| compound | symmetry | case | functional | result |
|---|---|---|---|---|
| RhNi4 | I4/mmm | +1% biaxial strain in the (001) plane | SevenNet-l3i5 (machine-learned potential) | strain energy E_s 0.880 meV atom⁻¹; avg. in-plane stress (+ = tension) 1.148 GPa |
| Hf2Se3 | R-3 | - | DFT (PBEsol) | density of states N(E) averaged over approximately E_F ± 0.2 eV 0.379 states/eV per atom |